Simulation summary

When In3Zr4N3 (R-3m) (species: H2 O2) is calculated with r²SCAN, the energy liberated on incorporation of H2 is 0.56 eV per molecule, the gravimetric H2 uptake in the first step is 0.27 %, the energy liberated on incorporation of O2 is 9.89 eV per molecule and the gravimetric O2 uptake in the first step is 4.3 %.